{"compound": "gas-phase reaction ZnEt2(NHMe2) → ZnEt2 + HNMe2", "method": "ωB97M(2)//PBE0-D3(BJ)", "remark": "not checked against measurements", "bond dissociation enthalpy at 298 K [kJ/mol]": 44.9}
{"compound": "one Ag atom on free-standing pristine graphene, at 6% biaxial tension", "method": "RPBE on r²SCAN+rVV10 geometries", "remark": "the same calculation in r2SCAN+rVV10 missed its lab check", "binding energy (at its deepest site, against the free atom, positive if bound) [eV]": -0.24, "energy relative to the free atom (at the transition state for passing through) [eV]": 9.33}
{"compound": "bare W(110) surface", "system": "(tert-butylimido)tris(dimethylamido)tantalum adsorbed on a full inhibitor layer of aniline (bound by aniline → C6H6N* + ½ H2; 2.0 per nm²), surface cell area 1.48 nm²", "method": "transition-state theory on optB88-vdW//r²SCAN+rVV10", "remark": "not checked against measurements; with estimated vibrations", "Arrhenius activation energy of molecular desorption (250 °C) [eV]": 1.15, "log10 of the rate constant of molecular desorption in s⁻¹ (150 °C)": 6.1, "log10 of the rate constant of molecular desorption in s⁻¹ (250 °C)": 8.7, "log10 of the rate constant of molecular desorption in s⁻¹ (350 °C)": 10.5}
{"compound": "reaction MoH2Cp2* + H* → MoHCp2* + H2* on Si-terminated hexagonal MoSi2(10-11)", "method": "rev-vdW-DF2", "remark": "this method puts whole depositions too far uphill; the surface itself rearranges", "reaction energy (each species adsorbed separately) [eV]": -0.30}
{"compound": "F_O in amorphous In-Ga oxide (In:Ga = 2:1)", "system": "for E_F at the conduction band minimum and ½F2 and ½O2 reservoirs, at the oxygen site formerly bound to gallium at 1.92 and 1.94 Å and indium at 2.06 Å", "method": "HISS", "remark": "a learned potential made the glass; not checked against measurements; one site in one model; includes a lasting rearrangement of the glass", "formation energy (charge +1) [eV]": -1.36}
{"compound": "CHF2CHCF3 + F⁻ channel of DEA to gaseous CF3CHFCHF2", "system": "parent molecule: 1,1,1,2,3,3-hexafluoropropane", "method": "PBE0-D3(BJ)//ωB97X-D3(BJ)", "remark": "not checked against measurements", "thermochemical threshold energy at 0 K [eV]": 1.30}
{"compound": "SiClF on Ni-terminated δ-Ni2Si(100), axes b < a < c", "method": "RPBE//rev-vdW-DF2", "remark": "the same calculation in rev-vdW-DF2 missed its lab check", "formation energy (against HF(g), SiH4(g), HCl(g) and H2(g)) [eV]": -2.35}
{"compound": "TaCl5 adsorbed on Si(100)-(2×1), with one H on each dimer atom", "system": "coverage 0.85 per nm², intact", "method": "RPBE-D3//r²SCAN+rVV10", "remark": "not checked against measurements", "adsorption energy (negative if bound) [eV]": -0.71}
{"compound": "molybdenum (Mo)", "space_group": "Im-3m", "system": "hop of a single Ag impurity into an adjacent Mo vacancy, jump vector (0.5, 0.5, 0.5) in fractional coordinates, jump length 2.73 Å", "method": "RPBE", "remark": "not checked against measurements", "energy barrier [eV]": 0.53}
{"compound": "amorphous InGaZnO4 with a low mass density of 5.24 g cm⁻³", "system": "O atom (of a hydroxyl; neighbours Ga at 1.88 Å (which has 4 O), In at 2.15 Å (5 O); H at 0.966 Å; 0.97 Å from the defect) at interstitial H (charge +1; as a hydroxyl; nearest metals Ga at 2.4 Å, In at 2.6 Å, Zn at 3.2 Å, Zn at 3.4 Å and Ga at 3.8 Å)", "method": "LAK with a full core hole on r²SCAN geometries", "remark": "such values missed their lab check; a learned potential made the glass; the structure isn't a minimum in HSE06", "shift of the onset of the O K-edge absorption (relative to the same atom without the defect) [eV]": 1.79, "shift of the centroid of the O K-edge absorption (relative to the same atom without the defect) [eV]": 1.10}
{"compound": "Ti substituting for Rh at the Σ3 (111)[1-10] symmetric tilt grain boundary in CsCl-type RhAl", "system": "one solute atom per 0.61 nm²", "method": "r2SCAN", "remark": "not checked against measurements; the fracture surfaces are metastable", "Rice-Wang change in the work of separation per solute atom (negative if embrittling) (solute at its most stable site on either fracture surface) [eV]": -0.92, "change in the work of separation per area (solute at its most stable site on either fracture surface) [J/m²]": -0.24, "free-surface segregation energy from a substitutional site in bulk RhAl (negative if bound) (solute at its most stable site on either fracture surface) [eV]": -2.11}
{"compound": "polar orthorhombic hafnium oxide", "space_group": "Pca21", "system": "complex formed by a vacancy on the O sublattice and a vacancy on the O sublattice, lowest-energy configuration for each charge state", "method": "HSE06", "remark": "the pair may not be bound; an unsure charge correction; its two charges lie on unlike sites or axes; not checked against measurements", "pressure coefficient of the transition level's height above the valence band (+4/+2) [meV/GPa]": -3, "pressure coefficient of the transition level's depth below the conduction band (+4/+2) [meV/GPa]": 11}
{"compound": "an extra Co atom in hydrogenated amorphous silicon carbide (SiC:H) with 42% H", "system": "charge +2, Fermi level at mid-gap, mean over cells' lowest sites", "method": "r2SCAN", "remark": "not checked against measurements; the glass is a bond-switching model; charge or spin leaves the guest in some cells", "solution energy (against bulk Co) [eV]": 4.14, "solution energy (against a free Co atom) [eV]": -0.49}
{"compound": "non-polar orthorhombic (Pbcn) HfO2 with Ni on 3.12% of the cation sites and compensating vacancies on 1.56% of the O sites", "system": "stress-free, one quasi-random Hf31NiO63 cell", "method": "HSE06 on r²SCAN+rVV10 geometries", "remark": "not checked against measurements", "highest filled level relative to the polar Pca21 phase's (aligned at the anions) [eV]": 0.09, "lowest empty level relative to the polar Pca21 phase's (aligned at the anions) [eV]": -0.04}
{"compound": "isolated slab with 5 metal-atom layers built from bulk ferroelectric Pca21 Hf0.5Zr0.5O2 in the (111) orientation", "system": "polar axis c, Hf and Zr in alternate planes, with 1 × (O²⁻ added on the positive face and O²⁻ taken off on the negative face) per 45 Å² cell", "method": "r²SCAN+rVV10", "remark": "not checked against measurements; it may have no barrier to the lower form; only metastable", "vacuum level at the polarization's positive face minus that at its negative face [eV]": 2.94, "change in ionisation energy from the bare film (from the bulk band edge, mean of both faces) [eV]": -0.20}
{"compound": "ferroelectric orthorhombic phase of HfO2 with 12.5% Ce on cation sites, the dopants in a cluster of adjacent sites", "system": "σ = 0, Hf28Ce4O64 simulation cell, monodomain, direction 1 = longest axis, direction 3 = +P defined from the fluorite structure", "method": "r²SCAN+rVV10", "remark": "not checked against measurements", "elastic constant C11 [GPa]": 374, "elastic constant C22 [GPa]": 400, "elastic constant C33 [GPa]": 390, "elastic constant C23 [GPa]": 138, "elastic constant C13 [GPa]": 121, "elastic constant C12 [GPa]": 152}